Simulation summary

Formula	Space group	Case	Functional	Remark	Result	experiment
PbSnF4	C2221	+2% biaxial strain in the (010) plane	HSE06@PBE	-	calculated min. direct gap 4.215 eV	unstrained PbSnF4 (fluorite, Fm-3m): band gap 3.5 eV (quenched to room temperature)
HfNbTi₂O₈	#47	at p = 16 GPa	DFT (r2SCAN)	-	longest Hf–X distance (X = first-shell neighbor) 2.023 Å; relative volume variation -5.763 %	-
YScAl₂N₄	#10	-	GW (G₀W₀@PBE)	-	calculated min. direct gap 1.537 eV	-
HfZr₃O₈	#115	under biaxial strain of -4.5% in the (001) plane	DFT (PBE)	-	calculated electronic band gap 4.4 eV	-
Fe₅Co₂Pt₂Mn	#123	-	DFT (PBEsol)	-	enthalpy of formation 0.0 eV per atom	-
InGaAl₂Sb₄	#8	uniaxial strain ∥ [001]: -1%	HSE06@PBE	-	calculated electronic band gap 1.1 eV	-
α-Sn	-	under biaxial strain of +0.5% in the (001) plane	GFN1-xTB (tight binding)	-	strain-induced change in total energy 0.343 meV atom⁻¹; direction-averaged in-plane stress σip (positive for tension) 0.292 GPa	-
HfNbZr₂S₈	#21	-	DFT (PBEsol)	-	atomic volume 21 Å³/atom	-
Al₈SeS₇	#156	at p = 0.5 GPa	DFT-LDA	-	calculated electronic band gap 1.1 eV	-
rock salt CdTe	#225	-	PBE+D3	doubtful: it includes the strain energy of another functional's geometry	enthalpy of formation -0.3 eV per atom	CdTe (F-43m): formation enthalpy -92 kJ/mol, or -0.477 eV/atom (298 K)
ZrSi₃O₈	#65	with the lattice vectors of GeSi₃O₈	B3LYP	-	calculated min. direct gap 5.387 eV	-
Ge₃Si₃N₈	#174	-	DFT (PBEsol)	-	min. optical phonon freq. at Γ (imag. as negative) 135.9 cm^-1; average electronic part of the relative permittivity 4.725; static refractive index n(0) averaged over directions 2.174; signed birefringence (nε − nω) 0.016	-